Computed values

Q: What does DFT-PBEsol give for the neutral K vacancy (V_K) (14-fold site) in K3Cu3As2 in R-3m, #166 (32-atom cell, μi = μi(pure element))?
A: The energy of formation is 1.68 eV.

Task: estimate the r2SCAN+rVV10 result for the neutral Fe vacancy (V_Fe) in Sr3ZrFe2O9 in P-3m1, #164 (45-atom cell, μi = μi(pure element)) (remark: doubtful: it includes the strain energy of another functional's geometry).
Answer: energy of formation 7.27 eV

Q: What does DFT-PBEsol give for a neutral Pd-on-Si antisite defect (Pd_Si) in HfPdSi in Pnma, #62 (24-atom cell, μi = μi(pure element))?
A: The energy of formation is 2.06 eV.

Q: What does MS0 give for the neutral S self-interstitial (S_i) in Na5InS4 in P21/m, #11 (40-atom cell, μi = μi(pure element)) (remark: doubtful: it includes the strain energy of another functional's geometry)?
A: The energy of formation is 0.60 eV.

Task: estimate the DFT-r2SCAN result for a neutral Nb-on-Pt antisite defect (Nb_Pt) (next to 2 Nb and 10 Pt) in NbPt7 in C2/m, #12 (32-site supercell, μ_Pt at the Pt-rich limit).
Answer: energy of formation 1.93 eV

Task: estimate the PET-OMAD-S (machine-learned potential) result for the neutral Mg vacancy (V_Mg) (6-fold site) in SrMg5Bi4 in P-3m1, #164 (40-atom cell, μi = μi(pure element)).
Answer: energy of formation 1.25 eV

Task: estimate the r2SCAN+D3(BJ)-ATM result for a neutral Mo vacancy (site 3 of 4) in NbMo15 in Pm-3m (32-atom cell, Mo-rich).
Answer: energy of formation 3.63 eV

Q: What does DFT-HSE06 give for a neutral Ge-on-Mn antisite defect (Ge_Mn) in CaCoMnGe2 in I-4m2, #119 (25-atom cell, μi = μi(pure element)) (remark: doubtful: it includes the strain energy of another functional's geometry)?
A: The energy of formation is 0.37 eV.